First-principles data

Formula  System  Theory  Remark  Result
4H-SiC  Nb replacing Si, 4H, Si(k) site, q = +1, defect concentration 1×10²⁰ cm⁻³, free-carrier scattering neglected  r²SCAN + T-matrix and Boltzmann transport  this method missed its lab check on dopants that give free carriers; the defect's scattering is probably a little low  phonon thermal conductivity normal to the c-axis at 300 K 180 W m⁻¹ K⁻¹; c-axis lattice thermal conductivity κ_L at 300 K 154 W m⁻¹ K⁻¹
α-Ga2O3  Hf replacing Ga, charge state +1, free-carrier scattering neglected, defect concentration 1 × 10²⁰ cm⁻³, directionally averaged  HSE06 (partly with r²SCAN force constants) + T-matrix and Boltzmann transport  the same calculation in r2SCAN missed its lab check on dopants that give free carriers  LTC at 300 K with the defect modelled solely by its mass difference ΔM 12.9 W m⁻¹ K⁻¹
α-Al2O3  Mo replacing Al, defect conc. 1E20/cm³, zero charge, 3 unpaired e⁻, directional avg.  HSE06 (partly with r²SCAN force constants) + T-matrix and Boltzmann transport  the same calculation in r2SCAN missed its lab check; leaves out scattering by the defect's spin or reorientation  κ_lat at 300 K with boundary scattering (L = 20 nm) 11.0 W m⁻¹ K⁻¹; κ_lat at 300 K with boundary scattering (L = 100 nm) 17.0 W m⁻¹ K⁻¹; κ_lat at 300 K with boundary scattering (L = 1000 nm) 24.5 W m⁻¹ K⁻¹
hexagonal GaN  Ta replacing Ga, charge state +2, free-carrier scattering neglected, defect concentration 1 × 10²⁰ cm⁻³, directionally averaged  HSE06 (partly with r²SCAN force constants) + T-matrix and Boltzmann transport  the same calculation in r2SCAN missed its lab check on dopants that give free carriers; from a small supercell, whose images affect the defect strongly  LTC at 300 K with the defect modelled solely by its mass difference ΔM 118 W m⁻¹ K⁻¹